First-principles data

According to PBEsol ΔSCF on HSE06 geometries, a Ge atom (bonded to 1 F at 1.72 Å, 1 O at 1.85 Å and 2 Ge at 2.46 to 2.50 Å; bonded to the added F; 0.6 Å into the Ge from the interface) at a Ge dangling bond (backed by two Ge and one O) with added F (charge 0; 0.2 Å into the amorphous HfO2 from the interface) in a stack of HfO2 on Ge(001) (remark: atoms' shifts narrowly missed their lab check; one small model of the interface) has a Ge 2p binding energy shift with respect to the average in the interior of defect-free germanium of 1.18 eV, a germanium 2p chemical shift excluding final-state screening, referred to the average photoemission line inside the Ge without the defect of 0.60 eV and a screening contribution to the Ge 2p binding-energy shift with respect to the average inside the germanium without the defect of 0.58 eV.